PET-MAD, by classical dynamics run on Li2HfF6 (lithium hexafluorohafnate) (P-31m, trigonal), element: F, temperature: 800, vacancies: 0 (remark: an upper limit) finished: log10 of the F tracer diffusivity (or its upper bound) at 800 K in the defect-free crystal from universal MLIP molecular dynamics = -8.28 cm²/s, log10 of the F-ion conductivity (or its upper bound) at 800 K in the defect-free crystal from MD with a universal machine-learning potential = -3.16 S/cm
DFT (PBEsol) run on KCaBi2O6 (Pmc2_1, orthorhombic) finished: formation enthalpy = -1.56 eV atom⁻¹
r2SCAN+rVV10 run on Cs2MgBr4 (I4/mmm, tetragonal) finished: self-trapping energy EST of a hole = 0.69 eV, depth of the in-gap state of the self-trapped hole = 2.09 eV, hole polaron migration barrier = 0.23 eV
DFT (r2SCAN) run on VIrSb (F-43m) finished: formation enthalpy = -0.43 eV atom⁻¹
DFT (r2SCAN) run on HeV10Si4 (I422), no spin finished: theoretical density = 5.16 g/cm^3, cohesive energy per atom = 4.44 eV atom⁻¹, electronic density of states at the Fermi level N(EF) = 0.738 per eV per atom
r2SCAN+rVV10 run on Pt11Bi(001) (C2/m, monoclinic), terminated at a different atomic plane finished: surface formation energy = 1.29 J/m²
r2SCAN+rVV10 run on Ta7Mo2Sb (P4/nmm, tetragonal) finished: atomic volume = 18.2 Å^3/atom
DFT (r2SCAN) run on LaSeF (lanthanum fluoride selenide) (P6_3/mmc, hexagonal) finished: theoretical density = 6.18 g/cm^3, decomposition energy ΔEd (compound minus competing phases) = -19 meV/atom, cohesive energy per atom = 5.79 eV atom⁻¹
r2SCAN+rVV10 run on scheelite strontium tungstate(112) finished: surface formation energy = 0.79 J/m²
DFT (r2SCAN) run on KBiF4 (I4_1/amd, tetragonal) finished: atomic volume = 16.2 Å^3/atom
DFT (PBE) run on Th4Sn3 (I-43d, cubic) finished: formation enthalpy = -0.48 eV atom⁻¹
DFT (r2SCAN) run on Ir2ZrGa (Fm-3m, cubic) finished: total magnetic moment per atom = 0.25 μ_B/atom
DFT (r2SCAN) run on 6R-CaSi2 (R-3m) finished: total magnetic moment per atom = 0.00 μ_B/atom
DFT (r2SCAN) run on Ni3RhAs3Te2 (R3m) finished: theoretical density = 7.67 g/cm^3, cohesive energy per atom = 3.92 eV atom⁻¹, electronic density of states at the Fermi level N(EF) = 0.547 per eV per atom
DFT (r2SCAN) run on PdHg2(111) (P4/mmm, tetragonal) finished: workfunction = 4.28 eV
PBE-D3 run on MOF-74(Mg) with 3 out of 6 Mg atoms replaced by Mn and Cl on the aromatic rings finished: binding energy of PH3 = 71.9 kJ mol⁻¹, theoretical density = 1.24 g/cm^3, limiting pore aperture = 8.5 Å